A pair made of gallium incorporated on the indium sublattice and nitrogen incorporated on the oxygen sublattice in bixbyite indium(III) oxide (charge 0, spin 1/2, on the In site with 6 O at a mean 2.19 Å, about C1 symmetry, nucleus: In with 5 O at 2.10 to 2.22 Å and 1 N at 2.49 Å, 2.49 Å from the atom with the most spin) was studied in hybrid DFT (HSE06) (remark: the isotropic part lacks core polarization), where its smallest-magnitude principal value of the ¹¹⁵In hyperfine tensor equals -172 MHz, its ¹¹⁵In A-tensor principal component (middle in magnitude) equals -211 MHz and its principal ¹¹⁵In hyperfine coupling constant of largest magnitude equals -213 MHz.